Calculated properties

| Compound | Space group | Case | Method | Remark | Result |
|---|---|---|---|---|---|
| BaSrZr2O6 | P4/mmm | +1% biaxial strain in the (001) plane | DFT-r2SCAN | doubtful | hole eff. mass (directional harmonic avg.) 1.291 m₀ |
| NbO₅Ta | #31 | - | DFT-PBE | - | hole eff. mass (directional harmonic avg.) 2.317 m₀ |
| HfO₈Ti₃ | #3 | - | DFT-r2SCAN | - | hole eff. mass (directional harmonic avg.) 1.500 m₀ |
| Al₂GaInO₆ | #8 | biaxial ε∥ = -3%, (010) plane | DFT-PBEsol | - | hole eff. mass (directional harmonic avg.) 2.411 m₀; strain-induced change in total energy 21.73 meV/atom; ⟨σ∥⟩ (tension positive) -10.63 GPa |
| Pb2ZrHfO6 | Pmm2 | - | DFT-PBEsol | doubtful | hole eff. mass (directional harmonic avg.) 0.566 m₀ |
| Ca₂MgO₆Zn₃ | #146 | - | PBE+D3(BJ) | - | hole eff. mass (directional harmonic avg.) 2.739 m₀ |
| ottemannite tin sesquisulfide | #62 | - | rVV10 | - | hole eff. mass (directional harmonic avg.) 0.811 m₀ |
| SSe₃Sn₄ | #6 | - | DFT (LDA) | - | hole eff. mass (directional harmonic avg.) 0.234 m₀ |